{"compound": "LuZr2Co", "space_group": "Cmcm", "method": "PBEsol", "E_form [eV per atom]": -0.20}